{"formula": "GaAl2As3", "sg": "Imm2, #44", "case": "under uniaxial strain of -1.2% in the [100] direction", "xc": "LDA", "cell volume per atom [Å³ per atom]": 22.2}
{"formula": "Mo2S3Te", "sg": "Imm2", "case": "+2.25% biaxial strain in the (010) plane, other dimensions held", "xc": "PBE+D3(BJ)", "average nearest-neighbor distance ⟨dNN⟩ [Å]": 2.466, "minimum first-shell coordination distance d_min of Te [Å]": 2.701, "maximum first-shell bond length around tellurium [Å]": 2.710}